Computed values

formula, symmetry, case, method, result
Sn3Ge2Si7, Pm, "Al substituting for Ge (next to 2 Si and 2 Sn), 1 in 4", PET-OMat-S (machine-learned potential), substitution energy E_sub 0.3 eV
SrMgAgZn, #160, "neutral Mg_Ag center, 32-atom cell, from the pure elements", r²SCAN, E_form 0.7 eV